DFT results

Compound  Space group  Functional  Result  experiment
MgVO3  Cmcm  r²SCAN  degree of cancellation of the positive thermal expansivity contribution by negative-γ phonon modes at T = 300 K (r2SCAN meta-GGA) 72 %; direction-averaged CLTE at 300 K (full QHA with r2SCAN) 1.4 ppm/K  -
Al2 Zn1  P-3m1, #164  r²SCAN  degree of cancellation of the positive thermal expansivity contribution by negative-γ phonon modes at T = 300 K (r2SCAN meta-GGA) 0.00 %; direction-averaged CLTE at 300 K (full QHA with r2SCAN) 22.6 ppm/K  -
B6 Co20 Mn3  Fm-3m, #225  r²SCAN  degree of cancellation of the positive thermal expansivity contribution by negative-γ phonon modes at T = 300 K (r2SCAN meta-GGA) 0.00 %; direction-averaged CLTE at 300 K (full QHA with r2SCAN) 13.8 ppm/K; CTE-mismatch stress per kelvin on a Si substrate (r2SCAN CTE) 3.91 MPa/K  -
Fe16 Si7 Zr6  I4/mmm, #139  r²SCAN  degree of cancellation of the positive thermal expansivity contribution by negative-γ phonon modes at T = 300 K (r2SCAN meta-GGA) 0.00 %; direction-averaged CLTE at 300 K (full QHA with r2SCAN) 10.8 ppm/K  -
beta-ditantalum nitride  -  r²SCAN  degree of cancellation of the positive thermal expansivity contribution by negative-γ phonon modes at T = 300 K (r2SCAN meta-GGA) 0.00 %; direction-averaged CLTE at 300 K (full QHA with r2SCAN) 5.1 ppm/K  Ta2N (hexagonal): linear thermal expansion coefficient 5.22 10⁻⁶/K
coesite (silica)  -  r²SCAN  degree of cancellation of the positive thermal expansivity contribution by negative-γ phonon modes at T = 300 K (r2SCAN meta-GGA) 47 %; direction-averaged CLTE at 300 K (full QHA with r2SCAN) 1.1 ppm/K; Young's modulus times the square of the r2SCAN mean linear thermal expansion coefficient at 300 K 0.196 J/(m³ K²)  SiO2 (amorphous): linear thermal expansion coefficient 0.5 10⁻⁶/K (300 K)
Ca1 O5 Si2  P-1, #2  r²SCAN  degree of cancellation of the positive thermal expansivity contribution by negative-γ phonon modes at T = 300 K (r2SCAN meta-GGA) 0.00 %; direction-averaged CLTE at 300 K (full QHA with r2SCAN) 8.5 ppm/K; Young's modulus times the square of the r2SCAN mean linear thermal expansion coefficient at 300 K 14.1 J/(m³ K²)  -
Ti8SnSi7  P-1  r²SCAN  degree of cancellation of the positive thermal expansivity contribution by negative-γ phonon modes at T = 300 K (r2SCAN meta-GGA) 0.00 %; direction-averaged CLTE at 300 K (full QHA with r2SCAN) 8.9 ppm/K  -
Al5 Bi3 O12  Ia-3d, #230  r²SCAN  degree of cancellation of the positive thermal expansivity contribution by negative-γ phonon modes at T = 300 K (r2SCAN meta-GGA) 0.00 %  -
In1 Ni3  P6_3/mmc, #194  r²SCAN  degree of cancellation of the positive thermal expansivity contribution by negative-γ phonon modes at T = 300 K (r2SCAN meta-GGA) 0.00 %; direction-averaged CLTE at 300 K (full QHA with r2SCAN) 13.8 ppm/K  -
O3 Si1 V1  C2/c, #15  r²SCAN  degree of cancellation of the positive thermal expansivity contribution by negative-γ phonon modes at T = 300 K (r2SCAN meta-GGA) 0.00 %; direction-averaged CLTE at 300 K (full QHA with r2SCAN) 5.6 ppm/K; mean (∂P/∂T)_V (300–1000 K, r2SCAN) 2.96 MPa/K  -
magnesium germanium phosphide  I-42d, #122  r²SCAN  degree of cancellation of the positive thermal expansivity contribution by negative-γ phonon modes at T = 300 K (r2SCAN meta-GGA) 23 %; direction-averaged CLTE at 300 K (full QHA with r2SCAN) 4.8 ppm/K; maximum coefficient of linear thermal expansion in any direction at 300 K (r2SCAN) 6.9 ppm/K; lowest principal thermal expansivity at 300 K from r²SCAN 0.3 ppm/K; lowest axial thermal expansivity at 300 K from DFT with the r2SCAN functional 0.3 ppm/K  -